Simulation summary

Compound, Space group, Theory, Result
triclinic ZnV₄(PO₄)₆, P1̄, r²SCAN+U, volume per atom 11.5 A^3/atom
HoNiP, P63/mmc, DFT (r2SCAN), electronic DOS at the Fermi energy 0.44 per eV per atom